Computed values

| Compound | Symmetry | Method | Bulk modulus B0 [GPa] |
|---|---|---|---|
| BeZnTe2 | Cm | PET-OMAD-S (machine-learned potential) | 53 |
| Ti2Pt2GeSn | R3m | DFT-LDA | 168 |